Formula; Symmetry; Case; Method; Remark; Result
AlInAsP(11-20) slab; P3m1, trigonal; 4.1 Å slab; r2SCAN meta-GGA; -; "mean NN distance 2.373 Å; vertical distance between the film's topmost and bottommost nuclei 2.493 Å; shortest interatomic distance 2.307 Å"
Pt2SnS2Se4; -; free-standing 2D crystal; DFT (PBEsol); -; electron affinity χ 4.27 eV
Pb3CuZr5; P63/mcm, hexagonal; Au substituting for Cu, on 1 of 4 sublattice sites; r2SCAN meta-GGA; -; energy of substitution -0.57 eV
Ni2Fe5(100) slab; C2/m, monoclinic; 8.2 Å slab; DFT (PBEsol); -; net spin moment 2.01 μB/atom
Sn2Si3C4Ge; Cm, monoclinic; neutral C on the Si site (next to 4 C), 30-site supercell, all Δμ = 0 relative to the elemental phases; optB88-vdW; doubtful: it includes the strain energy of another functional's geometry; defect formation energy 4.66 eV
Ni2B; I4/mcm, tetragonal; S substituting for B, 25% S doping; DFT (PBEsol); -; DOS near E_F (about ±0.4 eV) 0.489 states/eV per atom
AlIn3Sc3N7; Cm, monoclinic; neutral Sc vacancy (site 2 of 3), 28-site supercell, all Δμ = 0 relative to the elemental phases; r2SCAN meta-GGA; doubtful: it includes the strain energy of another functional's geometry; defect formation energy 9.49 eV
Ga3InSe4; P21/m, monoclinic; -; PET-OMAD-S+D3(BJ) (machine-learned potential); -; "Hill-averaged shear modulus G_H 20.65 GPa; Hill-averaged Young's modulus 52.33 GPa; Voigt-Reuss-Hill Poisson ratio ν_VRH 0.267"
HfPt3Se4Te4; P3m1; sheet, 2 layers; DFT-LDA; doubtful; ionization potential 5.61 eV
Cu2Mn(0001) slab; P-3m1, trigonal; 12.5 Å slab; DFT (PBE); doubtful; specific surface energy 1.55 J/m2
Ga6InAlN8; P1, triclinic; -; MACE-MPA-0 (machine-learned potential); -; enthalpy of mixing ΔH_mix from the Cm end members InGa3N4 and AlGa3N4 -0.437 meV/atom
MnHgSeTe; P3m1; -; DFT (PBEsol); not the ground state; "lattice parameter a 4.382 Å; c-axis length 7.102 Å; ρ_calc 6.496 g/cm³; mean NN distance 2.578 Å; shortest interatomic distance 2.466 Å"